r²SCAN with HSE06 band edges run on lithium hexafluorohafnate (space group No. 162), europium atom occupying a lithium lattice site (EuLi) finished: charge-state transition level (1−/2−) referenced to the VBM = 9.32 eV, charge-state transition level (1−/2−) under the CBM = 0.58 eV
HSE06 run on PdH2S4O14(101) surface (space group No. 14), terminated by O (out of SO3) over H, SO (out of SO3), a half layer of O, a half layer of O, O, a half layer of O, 2 O (out of SO3), S, H, Pd, S, SO2 (out of SO3) and 2 O, from the bulk band edges finished: CBM depth below vacuum = 5.06 eV